Calculated properties

Task: estimate the r2SCAN result for HgZn2S3 (space group R3m).
Answer: average lattice thermal conductivity at 300 K 2.171 W/(m·K), κ_lat ⊥ c at 300 K 2.695 W/(m·K), lattice thermal conductivity parallel to c (300 K) 1.125 W/(m·K) and mean κ_lat of the monoisotopic crystal at T = 300 K 2.228 W/(m·K)